Calculated properties

Calculations on the product complex of the gas-phase ligand exchange NbF5 + Zn(C2H5)2 → Nb(C2H5)F4 + Zn(C2H5)F (singlet) with PBE0-D3(BJ)//ωB97X-D3(BJ) (remark: not checked against measurements) yield a ΔH(298 K) relative to separated reactants of -58.2 kJ/mol.